| crystal | symmetry | system | method | result |
|---|---|---|---|---|
| CuAu-I ordered In0.5Ga0.5As | P-4m2, #115 | carbon at the arsenic position complexed with carbon at the arsenic position, In/Ga alternating (001) planes (ordered model, real alloy largely random), q = +2, C1 point symmetry | PBEsol at r2SCAN's lattice | C–C bond length at the defect (64-site supercell, single k-point) 1.266 Å |
| diamond (carbon) | - | substitutional boron complexed with a native carbon interstitial, net charge 0, C1 with pseudo-Cs symmetry | PBEsol at r2SCAN's lattice | d_min(C–C) at the defect 1.265 Å; interatomic distance d_B–C from the defect B, averaged over 3 adjacent C atoms 1.557 Å |